1. Si(100)-(2×1), with one H on each dimer atom, after adding 2.5 HCl per nm², one impact of a neutral 25 eV Ar atom, incident along the normal, on a line that passes 0.89 Å from H 0.8 Å below the top and 0.40 Å from Si 2.1 Å below the top, slab at 0 K, depths below the host's highest atom, negative above it: r2SCAN molecular dynamics (remark: one trajectory, not a mean) nearest-neighbor distance dNN of the projectile at 1.2 fs 2.99 Å, nearest-neighbor distance dNN of the projectile at 7.1 fs 2.40 Å, nearest-neighbor distance dNN of the projectile at 13.1 fs 1.92 Å, nearest-neighbor distance dNN of the projectile at 19 fs 1.93 Å, nearest-neighbor distance dNN of the projectile at 25.6 fs 1.84 Å, nearest-neighbor distance dNN of the projectile at 31.2 fs 1.60 Å